Calculated properties

SCAN run on orthorhombic perovskite NdScO3 finished: isotropic modulus of rigidity = 90.0 GPa, polycrystalline Young's modulus E = 231 GPa, isotropic transverse contraction ratio = 0.282, stiffness matrix element C11 = 290 GPa, stiffness matrix element C12 = 115 GPa, stiffness matrix element C13 = 132 GPa